tetragonal F4Fr2Mg [#139] by r2SCAN shifted to the HSE06 gap+SOC -> static refractive index n(0) 1.59, ε_∞ 2.53, optical constant n at 589 nm 1.60, long-wavelength birefringence 0.001, refractive-index anisotropy at 589 nm 0.001, ν_d 72